DFT results

Calculations on Ca2Pt (P-62m) with DFT-r2SCAN yield an optical absorption per unit volume of a small spherical particle in water between 400 and 700 nm of 34 μm²/μm³ and an optical absorption per unit volume of a small spherical particle in water between 700 and 1350 nm of 5.3 μm²/μm³.